Computed values

gaseous pyrrole; binary-encounter-Bethe (BEB) theory on G0W0 levels//ωB97X-D3(BJ) (remark: not checked against measurements); k_ion (Maxwellian electrons, kBT = 2 eV) 5.8e-16 m³/s; k_ion (Maxwellian electrons, kBT = 3 eV) 3.6e-15 m³/s; k_ion (Maxwellian electrons, kBT = 5 eV) 1.9e-14 m³/s; k_ion (Maxwellian electrons, kBT = 10 eV) 8.9e-14 m³/s
gaseous W(O)Me2, name: dimethyloxotungsten; binary-encounter-Bethe (BEB) theory on Hartree-Fock orbitals with an ωB97M-V threshold (remark: not checked against measurements; a ground state's spin is unsure); k_ion (Maxwellian electrons, kBT = 2 eV) 3e-16 m³/s; k_ion (Maxwellian electrons, kBT = 3 eV) 2.3e-15 m³/s; k_ion (Maxwellian electrons, kBT = 5 eV) 1.5e-14 m³/s
gaseous V(NtBu)I3, name: (tert-butylimido)triiodovanadium; binary-encounter-Bethe (BEB) theory on G0W0 levels//ωB97X-D3(BJ) (remark: not checked against measurements); k_ion (Maxwellian electrons, kBT = 2 eV) 1.6e-15 m³/s; k_ion (Maxwellian electrons, kBT = 3 eV) 1.1e-14 m³/s; k_ion (Maxwellian electrons, kBT = 5 eV) 6.2e-14 m³/s; k_ion (Maxwellian electrons, kBT = 10 eV) 2.8e-13 m³/s
gaseous [AlI3]2, name: aluminium triiodide dimer; binary-encounter-Bethe (BEB) theory on G0W0 levels//ωB97X-D3(BJ) (remark: not checked against measurements); k_ion (Maxwellian electrons, kBT = 2 eV) 1.9e-15 m³/s; k_ion (Maxwellian electrons, kBT = 3 eV) 1.4e-14 m³/s; k_ion (Maxwellian electrons, kBT = 5 eV) 8e-14 m³/s; k_ion (Maxwellian electrons, kBT = 10 eV) 3.5e-13 m³/s
gaseous Si(O)H2, name: dihydridooxosilicon; binary-encounter-Bethe (BEB) theory on G0W0 levels//ωB97X-D3(BJ) (remark: not checked against measurements); k_ion (Maxwellian electrons, kBT = 2 eV) 9.3e-17 m³/s; k_ion (Maxwellian electrons, kBT = 3 eV) 9.2e-16 m³/s; k_ion (Maxwellian electrons, kBT = 5 eV) 6.8e-15 m³/s; k_ion (Maxwellian electrons, kBT = 10 eV) 3.8e-14 m³/s
gaseous Hf(NEt2)3, name: tris(diethylamido)hafnium; binary-encounter-Bethe (BEB) theory on G0W0 levels//ωB97X-D3(BJ) (remark: not checked against measurements); k_ion (Maxwellian electrons, kBT = 2 eV) 3.7e-15 m³/s; k_ion (Maxwellian electrons, kBT = 3 eV) 1.8e-14 m³/s; k_ion (Maxwellian electrons, kBT = 5 eV) 8.6e-14 m³/s; k_ion (Maxwellian electrons, kBT = 10 eV) 3.8e-13 m³/s
gaseous InMe(NCO), name: (isocyanato)(methyl)indium; binary-encounter-Bethe (BEB) theory on G0W0 levels//ωB97X-D3(BJ) (remark: not checked against measurements); k_ion (Maxwellian electrons, kBT = 2 eV) 4.1e-16 m³/s; k_ion (Maxwellian electrons, kBT = 3 eV) 2.8e-15 m³/s; k_ion (Maxwellian electrons, kBT = 5 eV) 1.7e-14 m³/s; k_ion (Maxwellian electrons, kBT = 10 eV) 8.4e-14 m³/s
gaseous MnO(OH), name: hydroxooxomanganese; binary-encounter-Bethe (BEB) theory on G0W0 levels//ωB97X-D3(BJ) (remark: not checked against measurements; spin-contaminated); k_ion (Maxwellian electrons, kBT = 2 eV) 1.4e-16 m³/s; k_ion (Maxwellian electrons, kBT = 3 eV) 1.3e-15 m³/s; k_ion (Maxwellian electrons, kBT = 5 eV) 8.7e-15 m³/s; k_ion (Maxwellian electrons, kBT = 10 eV) 4.6e-14 m³/s
gaseous RhCl(CO), name: carbonylchlororhodium; binary-encounter-Bethe (BEB) theory on G0W0 levels//ωB97X-D3(BJ) (remark: not checked against measurements; a ground state's spin is unsure); k_ion (Maxwellian electrons, kBT = 2 eV) 3.9e-16 m³/s; k_ion (Maxwellian electrons, kBT = 3 eV) 3.1e-15 m³/s; k_ion (Maxwellian electrons, kBT = 5 eV) 1.9e-14 m³/s; k_ion (Maxwellian electrons, kBT = 10 eV) 9e-14 m³/s
gaseous WCl, name: tungsten monochloride; binary-encounter-Bethe (BEB) theory on G0W0 levels//ωB97X-D3(BJ) (remark: not checked against measurements); k_ion (Maxwellian electrons, kBT = 2 eV) 8.4e-16 m³/s; k_ion (Maxwellian electrons, kBT = 3 eV) 5.1e-15 m³/s; k_ion (Maxwellian electrons, kBT = 5 eV) 2.5e-14 m³/s; k_ion (Maxwellian electrons, kBT = 10 eV) 9.9e-14 m³/s
gaseous Ti(C5Me5)(OMe)2, name: dimethoxo(pentamethylcyclopentadienyl)titanium; binary-encounter-Bethe (BEB) theory on Hartree-Fock orbitals with an ωB97M-V threshold (remark: not checked against measurements); k_ion (Maxwellian electrons, kBT = 2 eV) 1.3e-15 m³/s; k_ion (Maxwellian electrons, kBT = 3 eV) 7.9e-15 m³/s; k_ion (Maxwellian electrons, kBT = 5 eV) 4.6e-14 m³/s